compound, system, method, remark, initial-state ΔBE(O 1s) vs. the O mean in the defect-free film [eV], initial-state chemical shift of the O 1s XPS binding energy from the same atom's defect-free value [eV]
non-crystalline InGaZnO₄ formed by cooling at 3 kelvin per picosecond, "O atom (bonded to 3 In; 3.09 Å from the defect) at an O vacancy holding one H (charge +1; as H on metal; the missing O was bonded to 1 In and 2 Ga; nearest metals Ga at 1.5 Å, Ga at 2.0 Å, In at 2.5 Å, In at 3.2 Å and Ga at 3.6 Å)", r²SCAN, "not checked against measurements; a learned potential made the glass; includes a lasting rearrangement of the glass; without the cell's charged background, about 0.2 eV higher per unit of positive charge; with the core hole its sign may differ", -0.55, 0.15